Simulation summary

1. Ga2NiRuSc2 (space group #51), m/n superlattice, m = 1, n = 1: SevenNet-l3i5 (machine-learned potential) ΔE_f -0.6 eV/atom